Task: estimate the r2SCAN result for Os3Be5Si (P-62m).
Answer: density ρ 11.64 g cm⁻³, energy above the convex hull of competing phases 143 meV per atom, cohesive energy 5.58 eV/atom and total DOS at the Fermi energy 0.23 per eV per atom

Task: estimate the r2SCAN result for Heusler LuPd2In (Fm-3m).
Answer: density ρ 11.29 g cm⁻³, energy above the convex hull of competing phases -46 meV per atom, cohesive energy 4.62 eV/atom and total DOS at the Fermi energy 0.43 per eV per atom

Q: What does PBE give for Cs2In3I11 (C2)?
A: The density ρ is 1.86 g cm⁻³, the energy above the convex hull of competing phases is 17 meV per atom and the cohesive energy is 2.23 eV/atom.

Task: estimate the r²SCAN+rVV10 result for Rb2CdSiTe4 (I-42m).
Answer: density ρ 4.94 g cm⁻³, energy above the convex hull of competing phases -28 meV per atom and cohesive energy 2.98 eV/atom

Task: estimate the r²SCAN+U result for Co2CrVO8 (Cm).
Answer: density ρ 4.26 g cm⁻³ and energy above the convex hull of competing phases 39 meV per atom

Task: estimate the r²SCAN+rVV10 result for Pb2MnNbO6 (Cm).
Answer: density ρ 8.51 g cm⁻³, energy above the convex hull of competing phases 27 meV per atom and cohesive energy 5.46 eV/atom

Task: estimate the r2SCAN result for V2Re (P-3m1).
Answer: density ρ 11.73 g cm⁻³, cohesive energy 6.00 eV/atom and total DOS at the Fermi energy 0.54 per eV per atom

Q: What does r2SCAN give for Mn4Ni5Sb4 (P-43m)?
A: The density ρ is 7.95 g cm⁻³, the energy above the convex hull of competing phases is 47 meV per atom, the cohesive energy is 3.87 eV/atom and the total DOS at the Fermi energy is 0.54 per eV per atom.

Q: What does r2SCAN give for LaMn2TeO6 (P1)?
A: The density ρ is 5.90 g cm⁻³, the energy above the convex hull of competing phases is 172 meV per atom and the cohesive energy is 5.11 eV/atom.

Q: What does r²SCAN+U give for gamma-LiFeO2 (I41/amd)?
A: The density ρ is 4.40 g cm⁻³ and the energy above the convex hull of competing phases is -60 meV per atom.
Experimentally, LiFeO2 (cubic, Fm-3m) has a density of 4.368 g/cm³ (single crystal).

Q: What does r²SCAN+rVV10 give for AgScSe2 (P63mc)?
A: The density ρ is 5.51 g cm⁻³, the energy above the convex hull of competing phases is 23 meV per atom and the cohesive energy is 4.46 eV/atom.
Experimentally, AgScSe2 (orthorhombic, AgErSe2 type, P212121) has a density of 5.33 g/cm³ (X-ray density).

Task: estimate the r2SCAN result for Fe3RuSi4 (P4/mmm).
Answer: density ρ 7.35 g cm⁻³, energy above the convex hull of competing phases 46 meV per atom, cohesive energy 5.20 eV/atom and total DOS at the Fermi energy 0.19 per eV per atom

Task: estimate the r²SCAN+U result for Li3Ni2NbO6 (C2/m).
Answer: density ρ 5.00 g cm⁻³ and energy above the convex hull of competing phases 20 meV per atom

Q: What does r2SCAN give for Ti2VH7 (Cmcm)?
A: The density ρ is 4.08 g cm⁻³, the cohesive energy is 3.38 eV/atom and the total DOS at the Fermi energy is 0.281 per eV per atom.

Task: estimate the r2SCAN result for Li3Lu (P63/mmc).
Answer: density ρ 3.60 g cm⁻³, energy above the convex hull of competing phases 234 meV per atom, cohesive energy 2.03 eV/atom and total DOS at the Fermi energy 0.89 per eV per atom

Q: What does r2SCAN give for TaCo2 (I4/mmm)?
A: The density ρ is 12.42 g cm⁻³, the cohesive energy is 5.92 eV/atom and the total DOS at the Fermi energy is 0.588 per eV per atom.
Experimentally, TaCo2 (α, MgZn2 type, P63/mmc) has a density of 12.73 g/cm³ (X-ray density, X-ray diffraction).

Task: estimate the r2SCAN result for LuOs2B2 (Fdd2) (spin polarization neglected).
Answer: density ρ 13.55 g cm⁻³, cohesive energy 7.10 eV/atom and total DOS at the Fermi energy 0.28 per eV per atom

Task: estimate the r2SCAN result for Ba3In2Sn2 (Immm).
Answer: density ρ 5.42 g cm⁻³, energy above the convex hull of competing phases 18 meV per atom, cohesive energy 3.24 eV/atom and total DOS at the Fermi energy 0.35 per eV per atom

Q: What does r2SCAN give for SrBr2 (P21/c)?
A: The density ρ is 3.98 g cm⁻³, the energy above the convex hull of competing phases is -828 meV per atom and the cohesive energy is 3.90 eV/atom.
Experiment gives SrBr2 (P4/n) a density of 4.21 g/cm³ and a cohesive energy of 3.83 eV per atom (heats of formation).

Task: estimate the r2SCAN result for La2Pd2BiSb (P3m1).
Answer: density ρ 8.74 g cm⁻³, energy above the convex hull of competing phases 34 meV per atom, cohesive energy 4.63 eV/atom and total DOS at the Fermi energy 0.084 per eV per atom

Task: estimate the PBE result for Rb2CrCl4 (Cmce).
Answer: density ρ 2.87 g cm⁻³, energy above the convex hull of competing phases 27 meV per atom and cohesive energy 3.22 eV/atom
Experimentally, Rb2CrCl4 (phase not stated) has a density of 2.91 g/cm³.

Task: estimate the r2SCAN result for KVAs (P4/nmm).
Answer: density ρ 3.05 g cm⁻³, cohesive energy 3.33 eV/atom and total DOS at the Fermi energy 0.143 per eV per atom

Task: estimate the PBE result for CoIn2 (Fddd) (spin polarization neglected).
Answer: density ρ 8.57 g cm⁻³, cohesive energy 3.18 eV/atom and total DOS at the Fermi energy 0.84 per eV per atom
Experiment gives CoIn2 (CuMg2 type, Fddd) a density of 8.68 g/cm³.

Task: estimate the r2SCAN result for Ca3LuGeSi5 (Amm2).
Answer: density ρ 4.02 g cm⁻³, energy above the convex hull of competing phases 59 meV per atom, cohesive energy 4.30 eV/atom and total DOS at the Fermi energy 0.34 per eV per atom